Task: estimate the rev-vdW-DF2//r2SCAN+rVV10 result for the reaction [C6H13F3NSi]* + Hf(NMe2)4 → NMe2* + [C6H13F3NSi]Hf(NMe2)3* (Hf(NMe2)4 = tetrakis(dimethylamido)hafnium) at a full inhibitor layer of (dimethylamino)dimethyl(3,3,3-trifluoropropyl)silane (bound by SiMe2(C2H4CF3)(NMe2) → SiC6H13NF3* + CH3*; 1.3 per nm²) on bare W(110) (1.48 nm² cell) (remark: not checked against measurements; an unconfirmed saddle; the reference layer relaxed to a lower form).
Answer: transition-state energy relative to the separated reactants 1.65 eV and activation energy from the adsorbed state 2.61 eV

Task: estimate the transition-state theory on r2SCAN+rVV10 result for the reaction Mo(cht)(CO)2* + H2 → Mo(cht)(CO)2(H2) (which leaves the surface) on amorphous HfO2 with 6.7 OH per nm², carrying the product of Mo(cht)(CO)3 → Mo(cht)(CO)2* + CO (1.19 nm² cell, gas at 10 Pa) (remark: not checked against measurements; one patch of a glass that a learned potential made; the precursor's own reaction is doubtful; the reference surface relaxed to a lower form; the surface rearranged as it relaxed).
Answer: Arrhenius-form activation energy for release of the gaseous product from the surface at 250 °C 0.92 eV, log10 of the pre-exponential of the product desorption step in s⁻¹ at 250 °C 17.7 and log10 of the desorption rate constant of the gaseous product in s⁻¹ at 250 °C 8.8

Task: estimate the transition-state theory on optB88-vdW//r2SCAN+rVV10 result for the reaction O-H* + Ru(EtCp)2 → O-Ru(EtCp)* + EtCpH (Ru(EtCp)2 = bis(ethylcyclopentadienyl)ruthenium) at a full inhibitor layer of bis(dimethylamino)dimethylsilane (bound by SiMe2(NMe2)2 + H* → SiC4H12N* + C2H7N; 1.9 per nm²) on disordered RuO2 layer on Ru(0001), with 3.8 OH per nm² (a model of ruthenium's native oxide) (cell footprint 1.57 nm², gas pressure set to 10 Pa) (remark: not checked against measurements; a spectator ligand has slipped on or left its metal; its electronic state is in doubt; one patch of a glass that a learned potential made; with estimated vibrations).
Answer: activation energy of the reaction from the adsorbed state, from the local Arrhenius slope at 250 °C 2.44 eV, log10 of the rate constant from the adsorbed state in s⁻¹ at 250 °C -10.9 and log10 of the fraction of impinging molecules that react at 250 °C -21.5

Q: What does transition-state theory on r2SCAN+rVV10 give for bis(cyclopentadienyl)dimethylhafnium adsorbed on a full inhibitor layer of acetylacetone (enol) (bound by Hacac → C5H7O2* + ½ H2; 2.7 per nm²), less one molecule per cell, on clean copper (111) surface (cell footprint 1.48 nm², gas pressure set to 10 Pa) (remark: not checked against measurements; with estimated vibrations)?
A: The lg θeq for molecular adsorption at 250 °C, with no reactions considered is -4.9.

Q: What does transition-state theory on r2SCAN+rVV10 give for the reaction AlH3(NMe3) → AlH3* + NMe3* (AlH3(NMe3) = trihydrido(trimethylamine)aluminium) at a full inhibitor layer of aniline (bound by aniline → C6H6N* + ½ H2; 4.5 per nm²) on bare TiN(100) slab (cell footprint 1.78 nm², gas pressure set to 10 Pa) (remark: not checked against measurements; a by-product's leaving isn't counted; a higher saddle may lie on the way; from a constrained structure, not a true saddle; its electronic state is in doubt; other bonds change too; the inhibitors move aside, over an unknown barrier; the product can fall back, so it assumes a further step that takes 1 s; with estimated vibrations)?
A: The log10 of the net rate per site in s⁻¹ at 150 °C, ignoring competing reactions is -24.3, the log10 of the net rate per site in s⁻¹ at 250 °C, ignoring competing reactions is -19.8 and the log10 of the net rate per site in s⁻¹ at 350 °C, ignoring competing reactions is -18.5.

Q: What does transition-state theory on optB88-vdW//r2SCAN+rVV10 give for H2 adsorbed on a full inhibitor layer of acetic acid (bound by AcOH + OH* → C2H3O2* + H2O; 3.4 per nm²) on amorphous WO3 with 4.1 OH per nm² (a model of tungsten's native oxide) (1.46 nm² cell, gas at 10 Pa) (remark: r2SCAN+rVV10 missed its lab check on layers' densities and losses; one patch of a glass that a learned potential made; the reference surface relaxed to a lower form)?
A: The lg θeq for molecular adsorption at 250 °C, with no reactions considered is -6.9.

Task: estimate the r2SCAN+rVV10 result for the reaction MoF6 → MoF5* + F* at a full inhibitor layer of 3-hexyne (bound by hexyne → C6H9* + ½ H2; 3.3 per nm²) on clean molybdenum (110) surface (A = 1.54 nm² per cell).
Answer: shorter forming-or-breaking Mo-F distance at the TS 2.05 Å, TS Mo···F distance, longer reacting contact 2.57 Å and transition-state Mo–Mo distance between the reacting atoms 4.20 Å

Task: estimate the rev-vdW-DF2//r2SCAN+rVV10 result for the reaction Hf(NMe2)4 → Hf(NMe2)3* + NMe2* (Hf(NMe2)4 = tetrakis(dimethylamido)hafnium) at a full inhibitor layer of butanethiol (bound by BuSH + OH* → C4H9S* + H2O; 5.5 per nm²) on hydroxylated wurtzite ZnO(0001), with 5.6 bridging OH per nm² (1.44 nm² cell) (remark: not checked against measurements; from a constrained structure, not a true saddle; the polar slab has an unscreened field).
Answer: transition-state energy relative to the separated reactants 10.11 eV, activation energy from the adsorbed state 10.60 eV and shift of the transition-state energy by the inhibitor, inhibited less uninhibited surface, each at its best site 12.62 eV

Task: estimate the transition-state theory on r2SCAN+rVV10 result for the reaction Ru(tmm)(CO)3 → Ru(tmm)(CO)2* + CO (Ru(tmm)(CO)3 = tricarbonyl(trimethylenemethane)ruthenium) at a full inhibitor layer of ethanol (bound by EtOH + OH* → C2H5O* + H2O; 5.7 per nm²), less one molecule per cell, on OH-covered wurtzite CoO(0001) (5.7 bridging OH/nm²) as a model for the native oxide on Co (cell footprint 1.40 nm², gas pressure set to 10 Pa) (remark: not checked against measurements; from a constrained structure, not a true saddle; with estimated vibrations).
Answer: log₁₀ of the Arrhenius prefactor for the surface reaction starting from the adsorbed state, in s⁻¹, at 250 °C 13.0 and log10 of the rate constant from the adsorbed state in s⁻¹ at 250 °C -11.4

Q: What does optB88-vdW//r2SCAN+rVV10 give for tetrakis(dimethylamido)hafnium adsorbed on a full inhibitor layer of aniline (bound by aniline → C6H6N* + ½ H2; 3.0 per nm²), less one molecule per cell, on clean rhodium (111) surface (A = 0.99 nm² per cell) (remark: not checked against measurements; its electronic state is in doubt; r2SCAN+rVV10's magnetism here may be an artefact)?
A: The adsorption energy for molecular (undissociated) adsorption, negative if favorable is -1.47 eV.

Task: estimate the transition-state theory on rev-vdW-DF2//r2SCAN+rVV10 result for the reaction O-[C8H11O2Si]* + MoCl5 → O-MoCl4* + [C8H11O2Si]Cl at a full inhibitor layer of trimethoxy(phenyl)silane (bound by SiPh(OMe)3 + H* → SiC8H11O2* + CH4O; 1.8 per nm²), less one molecule per cell, on a-Al2O3 with a surface OH coverage of 7.2 per nm² (cell footprint 1.11 nm², gas pressure set to 10 Pa) (remark: not checked against measurements; an unconfirmed saddle; one patch of a glass that a learned potential made; the slab has a lower form; with estimated vibrations).
Answer: log10 of the net rate per site in s⁻¹ at 250 °C, ignoring competing reactions 0.5, log10 of the net rate per site in s⁻¹ at 400 °C, ignoring competing reactions 0.2 and log10 of the net rate per site in s⁻¹ at 550 °C, ignoring competing reactions 0.0

Task: estimate the transition-state theory on rev-vdW-DF2//r2SCAN+rVV10 result for the reaction Hf(NMe2)4 → C8H23HfN4* + H* (by C-H scission; Hf(NMe2)4 = tetrakis(dimethylamido)hafnium) at a full inhibitor layer of butanethiol (bound by BuSH → C4H9S* + H*; 4.4 per nm²), less one molecule per cell, on unpassivated (010)-oriented NiSi (Pnma axes, with b the smallest lattice constant) (cell footprint 1.13 nm², gas pressure set to 10 Pa) (remark: not checked against measurements; crowded by its periodic images; the inhibitors move aside, over an unknown barrier; the reference layer relaxed to a lower form; the slab has a lower form; with estimated vibrations).
Answer: log10 of the rate constant from the adsorbed state in s⁻¹ at 250 °C -11.0

Task: estimate the optB88-vdW//r2SCAN+rVV10 result for the reaction Hf(MeCp)2Me2 → Hf(MeCp)Me2* + MeCp* (Hf(MeCp)2Me2 = dimethylbis(methylcyclopentadienyl)hafnium) at a full inhibitor layer of aniline (bound by aniline → C6H6N* + ½ H2; 1.9 per nm²), less one molecule per cell, on clean ruthenium (0001) surface (A = 1.57 nm² per cell) (remark: not checked against measurements; other bonds change too).
Answer: ΔE, separated reactants → adsorbed products -1.72 eV

Q: What does r2SCAN+rVV10 give for the reaction MoCl5 → MoCl4* + Cl* at a full inhibitor layer of butanethiol (bound by BuSH → C4H9S* + ½ H2; 5.4 per nm²), less one molecule per cell, on clean platinum (111) surface (A = 1.67 nm² per cell) (remark: not checked against measurements; from a constrained structure, not a true saddle; the inhibitors move aside, over an unknown barrier)?
A: The transition-state energy relative to the separated reactants is -0.99 eV, the activation energy from the adsorbed state is 0.74 eV and the shift of the transition-state energy by the inhibitor, inhibited less uninhibited surface, each at its best site is 2.12 eV.

Q: What does transition-state theory on r2SCAN+rVV10 give for tricarbonyl(trimethylenemethane)ruthenium adsorbed on bare W-terminated WC(0001) (A = 0.88 nm² per cell) (remark: not checked against measurements; the adsorbed molecule has a nearly broken bond)?
A: The Arrhenius activation energy for molecular desorption (250 °C) is 6.45 eV, the log₁₀ of the Arrhenius prefactor for desorption of the intact molecule, in s⁻¹, at 250 °C is 20.4, the decadic logarithm of the molecular desorption rate constant in s⁻¹ at 150 °C is -56.4, the decadic logarithm of the molecular desorption rate constant in s⁻¹ at 250 °C is -41.7, the decadic logarithm of the molecular desorption rate constant in s⁻¹ at 350 °C is -31.8 and the decadic logarithm of the molecular desorption rate constant in s⁻¹ at 450 °C is -24.6.

Task: estimate the transition-state theory on optB88-vdW//r2SCAN+rVV10 result for (cyclopentadienyl)trimethoxohafnium adsorbed on bare cubic TaN(100), distorted (1.54 nm² cell, gas at 10 Pa) (remark: not checked against measurements; a structure isn't fully relaxed; its electronic state is in doubt; the ideal slab's distortion is peculiar to this cell).
Answer: lg θeq for molecular adsorption at 250 °C, with no reactions considered 0.0